Simulation summary

- α-cristobalite SiO2 (101) with silanol number αOH = 4.9 nm⁻² (single silanols), surface O atom (bonded to H and Si, and to Hf of the adsorbate; level with the adsorbate-free surface's top heavy atom) beside the adsorbed product of the step O-Hf(OMe)3* → O-HfH(OMe)2* + H2C=O (earlier: Hf(OMe)4 monomer binds at O-H and loses OMe as MeOH), coverage 0.61 per nm²: PBEsol ΔSCF on r²SCAN+rVV10 geometries (remark: its lab check passed, but had no case like this; the product may have lower forms) O 1s core-electron binding energy (CEBE) from the adsorbate-free substrate's vacuum level on a scale anchored to one measured line 539.55 eV, O 1s relative binding energy (substrate line set to zero) 1.61 eV